Computed values

## Pt7InSi2 (platinum indium silicide) (space group I4/mmm), (001) face
r2SCAN meta-GGA results
r2SCAN molecular adsorption energy of H2S: -0.93 eV

## YPd2Si (yttrium palladium silicide) (space group Pnma), neutral missing palladium atom (VPd)
r2SCAN meta-GGA results
change in total supercell magnetisation on introducing a vacancy: 0.00 Bohr magnetons

## Hf3PN (space group Cmcm)
r2SCAN meta-GGA results
formation energy: -1.47 eV per atom

## CuGe2As3 (space group Cc)
r2SCAN meta-GGA results
mean atomic volume: 22.0 A^3/atom

## InSbS3 (space group Cmc21)
r2SCAN+rVV10 results
magnetic moment: 0.00 μ_B/atom

## K-Mg-Au compound KMg2Au3 (space group Cmcm), (221) face
r2SCAN meta-GGA results
remark: perhaps lowered by a distortion
surface formation energy: 0.58 J m-2

## BaW2O6 (barium tungsten oxide) (space group C2/m), temperature: 300
r2SCAN+U results
r2SCAN+U BTE 4ph share of heat-carrying phonon scattering at T = 300 K: 7.7 %
Λ50 (r2SCAN+U phonon BTE, 300 K): 12.7 nm

## Zr2Be2Zn (space group Cmmm), (001) surface, slab: large
BEEF-vdW, on RPBE's structures results
adsorption energy ΔE_H calculated with the BEEF-vdW functional: -1.11 eV

## Pd-Cu compound Pd4Cu3 (space group C2/m), (111) face
r2SCAN meta-GGA results
work function Φ: 4.97 eV

## ordered Mg0.8Zn0.2Se (11-20) surface (space group P3m1)
the study of adsorption in HSE06 (starting from r2SCAN+rVV10's structures) results
HSE06 adsorption energy of CO: -0.40 eV

## Zn2GeTe4 (space group I-4)
HSE06+D3 results
formation energy: -0.30 eV per atom

## Ba5Pd3 (space group C2/m), (110) surface
r2SCAN meta-GGA results
surface formation energy: 0.41 J m-2

## Na3GdI6 (sodium gadolinium iodide) (space group P2_1/c)
PBEsol, at the ground state's structure results
estimated energy of the trivalent cerium 5d state below the bottom of the conduction band: 1.00 eV

## ErTa7O19 (erbium tantalum oxide) (space group P-6c2)
r2SCAN meta-GGA results
formation energy: -3.20 eV per atom

## CaCu2Sn2 (space group P4/nmm), (100) surface
r2SCAN meta-GGA results
surface formation energy: 0.84 J m-2

## face-centered cubic zinc metal
r2SCAN+rVV10 results
formation energy: 0.03 eV per atom